Within scalar-relativistic r²SCAN, an isolated Kr⁰–Re⁰ atom pair (lowest state found, a positive value means Re is the positive end of the dipole) is found to have a dipole moment with the atoms 2.4 Å apart of -3.16 D, a dipole moment with the atoms 2.6 Å apart of -2.66 D, a dipole moment with the atoms 2.8 Å apart of -2.14 D, a dipole moment with the atoms 3 Å apart of -1.66 D, a dipole moment with the atoms 3.25 Å apart of -1.16 D and a dipole moment with the atoms 3.5 Å apart of -0.76 D.